Calculated properties

formula  symmetry  case  functional  remark  result  experiment
GeSnO4  P21/c  (001) surface, 5.1 Å film  r2SCAN  -  ionization energy 7.63 eV  -
Cu3Ni  No. 47  (110) surface, 4.1 Å thick film  PBE  doubtful  density of states within about 0.2 eV of the Fermi level 0.661 states/eV per atom  -
ordered Mg0.75Zn0.25O  No. 166  (11-20) surface, 7.5 Å thick film  r2SCAN  -  ionization energy 4.76 eV  -
rock-salt yttrium monosulphide  No. 225  (001) surface, 16.4 Å thick film  r2SCAN  -  density of states within about 0.2 eV of the Fermi level 0.394 states/eV per atom  -
WSn3O8  No. 71  -  PET-OMat-S (machine-learned potential)  -  volume 12.6 Å³/atom  -
ZnCdMgO3  No. 8  -  PBEsol+D3(BJ)  -  mean electron effective mass 0.19 m_e  -
NaCl-type tin(II) selenide  -  (110) surface, 4.2 Å thick film  SCAN  -  calculated band gap 1.42 eV  bulk SnSe (α, Pnma): band gap = 0.86 eV
Ba2SO5  No. 12  -  SevenNet-l3i5 (machine-learned potential)  -  bulk modulus 34 GPa  -
CeAsS  No. 129  (100) surface, 5.9 Å thick film  PBE  -  surface energy 1.03 J/m2  -
ScInO3  No. 194  neutral interstitial scandium, 30-atom cell, μ_i = μ_i(pure element)  PBE  -  formation energy 1.04 eV  -
Ti2Ag  I4/mmm  (110) surface, 12.1 Å film  LDA (VWN)  doubtful: it includes the strain energy of another functional's geometry  surface energy 2.20 J/m2  -
tellurium-I  -  neutral interstitial oxygen, 27-atom cell, μ_i = μ_i(pure element)  PBE+D4  doubtful  formation energy -0.44 eV  -
GaTl3Au2  No. 42  -  PBE  doubtful: the cell and its end members may not have kept one structure  energy of mixing from AuTl2 and AuGa2 in the I4/mcm structure 38.24 meV/atom  -
Mo2NbWTa2C3N3  No. 8  -  PET-OMat-S (machine-learned potential)  -  shear modulus (Hill average) 163.4 GPa; Young's modulus (Hill average) 419.8 GPa; highest zone-centre vibration of the computed cell 696.3 cm⁻¹; energy of mixing from Ta2WNb3C3N3 and Ta2WMo3C3N3 in the P31m structure -4.968 meV/atom; Poisson's ratio (Hill average) 0.284; longitudinal speed of sound in a polycrystal 6.750 km/s  -
ordered Ga0.8Al0.2Sb  No. 44  (100) surface, 6.6 Å thick film  r2SCAN  -  surface energy 0.61 J/m2  -
PdPtSbBi  P3m1  (11-20) surface, 8.4 Å film  BLYP  doubtful: it includes the strain energy of another functional's geometry  surface energy 0.35 J/m2  -